Within r2SCAN, MgPd<sub>2</sub>Ga (space group Fm-3m) is found to have a magnetic moment per atom of 0.00 Bohr magnetons per atom.